amorphous Si₃N₄, surface groups: 4.3 NH₂/nm² + 4.3 NH/nm², reaction N-H* + HfCp(NMe2)3 → N-Hf(C5H5)(NMe2)2* + HNMe2 (HfCp(NMe2)3 = (cyclopentadienyl)tris(dimethylamido)hafnium) at a full inhibitor layer of hexafluoroacetylacetone (enol) (bound by Hhfac + NH2* → C5HO2F6* + NH3; 1.7 per nm²), less one molecule per cell,, supercell area 1.16 nm², p_gas = 10 Pa / transition-state theory on rev-vdW-DF2//r2SCAN+rVV10 (remark: not checked against measurements; its edge-sharing tetrahedra may be unusually reactive; one patch of a glass that a learned potential made; the slab has a lower form; with estimated vibrations) / log10(net TOF / s⁻¹) at 150 °C, without competing reactions: -1.1 / log10(net TOF / s⁻¹) at 250 °C, without competing reactions: -1.7 / log10(net TOF / s⁻¹) at 350 °C, without competing reactions: -2.1
amorphous SiO2 with 4.1 OH per nm², reaction [CH3O3S]* + HfCp(NMe2)3 → NMe2* + [CH3O3S]Hf(C5H5)(NMe2)2 (HfCp(NMe2)3 = (cyclopentadienyl)tris(dimethylamido)hafnium) at a full inhibitor layer of methanesulfonic acid (bound by MeSO3H + OH* → CH3SO3* + H2O; 3.4 per nm²), 1.45 nm² cell, gas at 10 Pa / transition-state theory on HSE06-D3(BJ)//r2SCAN+rVV10 (remark: not checked against measurements; an unconfirmed saddle; one patch of a glass that a learned potential made; the slab has a lower form; with estimated vibrations) / log10(net TOF / s⁻¹) at 150 °C, without competing reactions: -14.2 / log10(net TOF / s⁻¹) at 250 °C, without competing reactions: -12.5 / log10(net TOF / s⁻¹) at 350 °C, without competing reactions: -11.3
a-Al₂O₃ with a surface OH coverage of 7.2 per nm², reaction O-H* + BuCCH → O-(BuCCH·H)* (BuCCH = 1-hexyne), supercell area 1.11 nm², p_gas = 10 Pa / transition-state theory on optB88-vdW//r2SCAN+rVV10 (remark: r2SCAN+rVV10 missed its lab check on sticking probabilities; includes a surface proton's move; one patch of a glass that a learned potential made; other bonds change too; the product can fall back, so it assumes a further step that takes 1 s; the slab has a lower form) / log10(net TOF / s⁻¹) at 150 °C, without competing reactions: -7.6 / log10(net TOF / s⁻¹) at 250 °C, without competing reactions: -8.3 / log10(net TOF / s⁻¹) at 350 °C, without competing reactions: -9.4 / log10(net TOF / s⁻¹) at 450 °C, without competing reactions: -10.2
bare Ru(0001), reaction HfCp2Cl2 → Hf(C5H5)2Cl* + Cl* (HfCp2Cl2 = dichlorobis(cyclopentadienyl)hafnium) at a full inhibitor layer of (dimethylamino)trimethylsilane (bound by SiMe3(NMe2) → SiC5H14N* + ½ H2; 1.9 per nm²), less one molecule per cell,, 1.57 nm² cell, gas at 10 Pa / transition-state theory on optB88-vdW//r2SCAN+rVV10 (remark: not checked against measurements; from a constrained structure, not a true saddle; the product can fall back, so it assumes a further step that takes 1 s; with estimated vibrations) / log10(net TOF / s⁻¹) at 150 °C, without competing reactions: 1.2 / log10(net TOF / s⁻¹) at 250 °C, without competing reactions: 0.8 / log10(net TOF / s⁻¹) at 350 °C, without competing reactions: -1.4
bare W(110) slab, reaction [C2H5O]* + Hf(OtBu)4 → OtBu* + [C2H5O]Hf(OtBu)3 (Hf(OtBu)4 = tetrakis(tert-butoxo)hafnium) at a full inhibitor layer of ethanol (bound by EtOH → C2H5O* + ½ H2; 6.7 per nm²), supercell area 1.48 nm², p_gas = 10 Pa / transition-state theory on optB88-vdW//r2SCAN+rVV10 (remark: not checked against measurements; from a constrained structure, not a true saddle; the final products' energy is unknown; with estimated vibrations) / log10(net TOF / s⁻¹) at 150 °C, without competing reactions: -56.1 / log10(net TOF / s⁻¹) at 250 °C, without competing reactions: -46.8 / log10(net TOF / s⁻¹) at 350 °C, without competing reactions: -40.4
a-HfO₂ with a surface OH coverage of 6.7 per nm², reaction O-H* + HfCl4 → O-HfCl3* + HCl, supercell area 1.19 nm², p_gas = 10 Pa / transition-state theory on HSE06-D3(BJ)//r2SCAN+rVV10 (remark: r2SCAN+rVV10 missed its lab check on sticking probabilities; one patch of a glass that a learned potential made) / log10(net TOF / s⁻¹) at 150 °C, without competing reactions: -1.3 / log10(net TOF / s⁻¹) at 250 °C, without competing reactions: 1.3 / log10(net TOF / s⁻¹) at 350 °C, without competing reactions: 3.1 / log10(net TOF / s⁻¹) at 450 °C, without competing reactions: 3.9
amorphous Ta2O5 with 4.7 OH per nm², reaction [C6H6N]* + MoCl5 → Cl* + [C6H6N]MoCl4 at a full inhibitor layer of aniline (bound by aniline + OH* → C6H6N* + H2O; 3.9 per nm²), less one molecule per cell,, 1.27 nm² cell, gas at 10 Pa / transition-state theory on rev-vdW-DF2//r2SCAN+rVV10 (remark: not checked against measurements; an unconfirmed saddle; in the adsorbed product the ligand only bridges to the surface; one patch of a glass that a learned potential made; the adsorbed precursor is ionized, so this holds only at about one per cell; the separated products may be too high; the slab has a lower form; with estimated vibrations) / log10(net TOF / s⁻¹) at 250 °C, without competing reactions: -0.2 / log10(net TOF / s⁻¹) at 400 °C, without competing reactions: -0.4 / log10(net TOF / s⁻¹) at 550 °C, without competing reactions: -0.4